The (100) surface of Pt2CuIn (space group I4/mmm) (4.0 Å film) was studied in HSE12s (remark: doubtful: it includes the strain energy of another functional's geometry), where its γ<sub>surf</sub> equals 1.59 J m-2.
A neutral aluminum-site vacancy (V<sub>Al</sub>) (next to 6 Al and 6 Cu) in Al<sub>2</sub>Cu<sub>3</sub>Ag<sub>2</sub> (space group R3m, No. 160) (28-atom cell) was studied in r²SCAN, where its DOS within ~0.4 eV of E<sub>F</sub> equals 0.295 states/eV per atom.
NiRhAl4 (space group P4/mmm) was studied in r²SCAN, where its speed of sound (shear waves, polycrystal) equals 3.164 km/s and its θ<sub>D</sub> from elastic constants equals 422.0 K.
Within OFR2, the (0001) facet of Mo<sub>2</sub>W<sub>2</sub>Ta (space group R-3m, No. 166) (9.1 Å film) (remark: doubtful: it includes the strain energy of another functional's geometry) is found to have a γ<sub>surf</sub> of 3.22 J m-2.
Within HSE, the (010) facet of CuBSe<sub>2</sub> (space group Pna2<sub>1</sub>, No. 33) (3.7 Å film) is found to have a mean nearest-neighbor separation of 2.040 Å, a z<sub>max</sub> − z<sub>min</sub> of the slab's atomic positions of 2.856 Å and a shortest interatomic contact of 1.928 Å.
Within r2SCAN+SOC, Ba substituting for Zr in ZrO2 (space group P42/nmc) (1 in 16) (remark: doubtful: it includes the strain energy of another functional's geometry) is found to have a substitutional energy of 6.96 eV.
Within HSE, La substituting for Ba in BaH2Sn2O4 (space group P21/m) (1 in 4) (remark: doubtful: the moment doesn't fit the electron count, so bands are partly filled on this k-mesh) is found to have a calculated largest E<sub>g</sub> near the Fermi energy of 2.062 eV, a calculated occupied-unoccupied gap of 0.000 eV, a total spin moment per cell of 0.750 Bohr magnetons and a largest on-site spin moment of 0.052 Bohr magnetons.
Within HSE, Hf substituting for Sc in ScRhCu4 (space group F-43m) (1 in 4) is found to have a DOS within ~0.4 eV of E<sub>F</sub> of 0.508 states/eV per atom.
Within GGA-PBEsol, Ga<sub>4</sub>NPAs<sub>2</sub> (space group I-42m, No. 121) is found to have an isotropic shear modulus μ (Hill approximation) of 52.76 GPa, a Hill-averaged Young's modulus of 132.5 GPa, a C<sub>11</sub> of 139.6 GPa, a C<sub>12</sub> of 65.75 GPa, a C<sub>13</sub> of 66.57 GPa and a C<sub>33</sub> of 137.3 GPa.
The (110) facet of In<sub>4</sub>AgY<sub>5</sub> (space group P4/mmm, No. 123) (10.0 Å film) was studied in GGA-PBEsol, where its workfunction equals 3.50 eV.
Within GGA-PBEsol, the (110) facet of CsCl-type CdLu (space group Pm-3m, No. 221) (7.7 Å film) is found to have a workfunction of 3.96 eV.
Mo<sub>2</sub>NbTaC<sub>4</sub> (space group Cm, No. 8) was studied in optB88-vdW, where its calculated energy gap equals 0.00 eV.
Within HSE, a neutral Mg vacancy in RbKMgH4 (space group I4mm) (63-atom cell, from the pure elements) (remark: doubtful: it includes the strain energy of another functional's geometry) is found to have a defect formation enthalpy ΔH<sub>f</sub> of 6.79 eV.
A slab cut parallel to the (010) plane of Sn<sub>4</sub>Au (about 12 Å thick, with Sb for the outermost Sn) was studied in r²SCAN (remark: doubtful), where its DOS within ~0.2 eV of E<sub>F</sub> equals 0.588 states/eV per atom.
Within r2SCAN+SOC, PtMgP (space group Pmc2<sub>1</sub>, No. 26) is found to have a DOS within ~0.4 eV of E<sub>F</sub> of 0.207 states/eV per atom.
Within r²SCAN, a neutral oxygen interstitial (O<sub>i</sub>) in Ag<sub>3</sub>BrI<sub>2</sub> (space group Cm, No. 8) (30-atom cell) is found to have a maximum change in position of a host atom of 2.110 Å.
A slab cut parallel to the (001) plane of BiNbZr<sub>3</sub> (about 11 Å thick (on the ordered crystal's own axes), with As for the outermost Bi) was studied in HSE, where its workfunction equals 3.86 eV.
The (101) facet of CaSr<sub>4</sub>Ba (space group P4/mmm, No. 123) (13.3 Å film) was studied in LDA (remark: doubtful: it includes the strain energy of another functional's geometry), where its γ<sub>surf</sub> equals 0.45 J m-2.
A neutral oxygen interstitial (O<sub>i</sub>) in PoS (polonium(II) sulfide) (space group P1, No. 1) (24-atom cell, S-rich) was studied in GGA-PBEsol, where its defect formation enthalpy ΔH<sub>f</sub> equals -0.53 eV.
The (010) facet of AlGa<sub>2</sub>Mg<sub>3</sub> (space group Ibam, No. 72) (21.3 Å film) was studied in r2SCAN+SOC (remark: doubtful), where its workfunction equals 3.56 eV.
A neutral phosphorus-site vacancy (V<sub>P</sub>) (5-fold site) in Rh<sub>7</sub>Sc<sub>3</sub>P<sub>4</sub> (space group C2/m, No. 12) (28-atom cell) was studied in r²SCAN, where its mean radial displacement of the defect's first coordination shell (positive outward) equals 0.019 Å and its maximum change in position of a host atom equals 0.119 Å.
Within r²SCAN, the (110) facet of CuAu<sub>2</sub>Ta (space group P4mm, No. 99) (10.1 Å film) is found to have a γ<sub>surf</sub> of 1.68 J m-2.
The (110) facet of Al<sub>2</sub>RhNb (space group P4/mmm, No. 123) (8.3 Å film) was studied in r2SCAN+D3(BJ)-ATM, where its calculated energy gap equals 0.00 eV.
The (100) facet of B<sub>3</sub>N<sub>2</sub>P (space group I-4m2, No. 119) (6.9 Å film) was studied in PET-OMAD-S (machine-learned potential), where its γ<sub>surf</sub> equals 1.38 J m-2.